First-principles data

[PBEsol] SnO, sheet, -1% biaxial strain in its plane: IP = 5.6 eV
[rSCAN] SnSSe, two-dimensional crystal (remark: doubtful): IP = 6.3 eV
[HSE06@PBE] Mo3SSe3Te2, two-dimensional crystal, under an in-plane biaxial strain of -0.5% (remark: doubtful): IP = 5.3 eV
[PBE] Ga6TeS2Se3, two-dimensional crystal (remark: doubtful): IP = 5.7 eV
[HSE06@PBE] GeS, sheet, on the lattice of SnS: IP = 5.6 eV
[PBE] BiScSTe2, sheet, +1% biaxial strain in its plane (remark: doubtful): IP = 5.9 eV
[PBE] GaS, two-dimensional crystal, uniaxially strained in-plane by -0.5%, normal to a shortest lattice vector: IP = 6.3 eV
[HSE06] WS2, two-dimensional crystal, under an in-plane biaxial strain of +0.75%: IP = 6.1 eV
[PBE] TiSnS4, two-dimensional crystal, under an in-plane biaxial strain of +3%: IP = 6.6 eV
[HSE06] WSSe, sheet (remark: doubtful): IP = 6.2 eV
[PBE0@PBE] SnPt2S2Te3Se, sheet, -2.4% uniaxial strain along a shortest lattice vector (remark: doubtful): IP = 5.9 eV
[r2SCAN] Hf2Zr3S10, two-dimensional crystal, under an in-plane biaxial strain of +2.4%: IP = 6.9 eV
[HSE03] Mg2SnBr6, two-dimensional crystal, under an in-plane biaxial strain of +0.8%: IP = 6.7 eV
[HSE03] SnAsSe3, two-dimensional crystal, ΔL/L0 = +4.8% along the in-plane direction orthogonal to a shortest lattice vector, other dimensions clamped: IP = 5.6 eV
[PBE] PbFI, two-dimensional crystal, under an in-plane biaxial strain of +1.5%: IP = 6.6 eV
[PBEsol] MoSeTe, two-dimensional crystal, under an in-plane biaxial strain of +3% (remark: doubtful): IP = 5.5 eV